Cs2LiSbS4 (I-42m) by r2SCAN+rVV10 -> static permittivity 7.4
Pt2Th (I4/mmm, No. 139) by r²SCAN -> least plasma energy over polarisations 4.32 eV, share of sunlight that a flat surface absorbs 48 %, plasmonic quality −ε1/ε2 at 633 nm 0.00, reflectance at 633 nm 53 %, transmittance of daylight through a film 10 nm thick 20 %, contrast of the reflectance between polarisations at 633 nm 9 points
Pb2B2O5 (P-1, No. 2) by r²SCAN (remark: without LO-TO splitting) -> top optical phonon 1382 cm⁻¹
CaAlGe (P-6m2) by r2SCAN+rVV10 -> volume 22.6 Å³ per atom
BeBa2P2 (Ibam, No. 72) by r2SCAN+rVV10 -> calculated band gap 0.70 eV
TaZnF6 (R-3m, No. 166) by HSE06 -> net moment 0.00 μB per atom
RhNaKH5 (Pmmm, No. 47) by r²SCAN -> energy of formation -0.34 eV per atom
Sr(SCN)2 (C2/c) by r2SCAN, of the electrons alone, at long wavelengths -> refractive index 1.802, birefringence 0.473
HfAl5 (P4/mmm) by r²SCAN -> density 5.22 g/cm³, cohesive energy 4.31 eV/atom, states at Fermi level 0.398 per eV per atom
Ga2PSCl (P3m1, No. 156) by r2SCAN+D4 -> holes' least distance to the next band, among the states near their edge 0.00 eV, hole mass in the lightest direction 0.54 mₑ, hole mass in the heaviest direction 23.67 mₑ, holes' distance to the next band at their edge 0.00 eV, mean hole mass within the layers 0.54 mₑ, distance from the electrons' edge to the other spin's 0.00 eV
Li2CrO3 (Fddd) by r2SCAN+U -> calculated band gap 0.94 eV
AlLiBr4 (P21/m, No. 11) by r²SCAN -> volume 30.4 Å³ per atom
Ga3ZnSb3Te (Pmm2, No. 25) by the Wannier-Mott model (on r2SCAN's masses and permittivity) -> radius of the exciton by the Wannier-Mott model 218.6 Å, binding energy of the exciton by the Wannier-Mott model 0.002 eV
IrLuSi (Pnma, No. 62) by r²SCAN -> energy of formation -1.18 eV per atom
InMo6S8 (R-3) by r2SCAN+rVV10 -> volume 18.2 Å³ per atom
HfCaLi2S4 (C2, No. 5) by r2SCANh -> volume 19.5 Å³ per atom
Nb16Ac2Ba5O40 (P2/m, No. 10) by r²SCAN -> net moment 0.00 μB per atom
Mo6BC2 (P-31m) by r²SCAN -> density 8.89 g/cm³, cohesive energy 6.25 eV/atom, states at Fermi level 0.47 per eV per atom
NbOBr2 (C2) by rev-vdW-DF2 -> density 4.85 g/cm³, energy above competing phases -40 meV/atom
PdCa3S4 (C2/m, No. 12) by r2SCAN+rVV10 -> volume 21.6 Å³ per atom
CsCl-type HgLu by PBEsol with the coupling to phonons -> Sommerfeld coefficient γ 4.07 mJ/(mol K²)
Heusler AlPt2Sc by r²SCAN -> volume 16.0 Å³ per atom
MoNbNaO6 (R3, No. 146) by r2SCANh -> net moment 0.00 μB per atom
BeZnBr7Cl (C2/c, No. 15) by r2SCAN+rVV10 -> lowest optical vibration at Γ 5 cm⁻¹, highest vibration at Γ, with the longitudinal shift 607 cm⁻¹